With GGA-PBEsol, we obtain for MgH₄O₂Br₂ (C2/m) a static dielectric constant ε_0 of 5.
With HSE06+BSE, we obtain for Ca₂ThS₄ (Cmmm) (-4.5% uniaxial strain along [001]) a BSE refractive index at 589 nm of 2.456.
With HSE06, we obtain for SrLa2InN (P4/mmm) a computed energy band gap of 0.0 eV.
With G0W0+BSE, we obtain for H₂HgF₄ (C2/m) a binding energy E_b of the lowest-energy direct exciton of 1.952 eV, an E_X (lowest bright state) of 6.199 eV and a BSE refractive index at 589 nm of 1.489.
Calculations on Sr₇CaAs₄ (C2/m) with r2SCAN+D4 yield a V/N of 32 Å³ per atom.
Calculations on In₃GaPSb₃ (R3m) (at 0.5 GPa) with r²SCAN (remark: without LO-TO splitting) yield a highest Γ-point phonon frequency of 305 cm^-1.
Calculations on ZrSn₂S₄Se₂ (Cm) (+0.75% biaxial strain in the (010) plane) with rVV10 yield a strain-induced change in total energy of 0.583 meV atom⁻¹ and a mean in-plane stress σ_∥ (positive = tensile) of 0.497 GPa.
Calculations on KIrS₂ (P-3m1) with GGA-PBEsol yield a bulk modulus of 78 GPa.
With GGA-PBEsol, we obtain for AgGaSnO₄ (I-4) (remark: doubtful) a static dielectric constant ε_0 of 10.
With mBEEF, we obtain for MgNb₂Ir₃ (P4/mmm) a ΔH_f of -0.5 eV/atom.
Calculations on Nb₂CN (Pmma) with GGA-PBEsol yield a total EPC strength λ of 0.528 and an electron mean free path λ (300 K) of 5.327 nm.
Calculations on CdHfO3 (Cmcm) with r²SCAN yield a static dielectric constant ε_0 of 29.